DFT results

formula, symmetry, functional, mean interband ε″ (800–2500 nm)
tetragonal ZnAuRhSc, "I-4m2, #119", DFT (r2SCAN), 24
tetragonal Zn6PdTi, "P4/mmm, #123", DFT (r2SCAN), 32
ScTiSnN, P63mc, DFT (r2SCAN), 25
tetragonal In3La2, "P4/mbm, #127", DFT (r2SCAN), 36